First-principles data

An O atom (bonded to 3 In; 3.14 Å from the defect) at an O vacancy (charge +2; the missing O was bonded to 2 In and 1 Zn; nearest metals In at 2.2 Å, Zn at 2.3 Å, In at 2.4 Å, Ga at 3.2 Å and In at 3.5 Å) in amorphous InGaZnO4 of low density (4.75 g/cm³) was studied in DFT-r2SCAN (remark: not checked against measurements; a learned potential made the glass; includes a lasting rearrangement of the glass; without the cell's charged background, about 0.2 eV higher per unit of positive charge; with the core hole its sign may differ), where its initial-state contribution to the O 1s binding energy shift from the average over O atoms in the defect-free film equals 0.22 eV and its initial-state oxygen 1s core-electron binding energy minus that of the same atom without the defect equals 0.28 eV.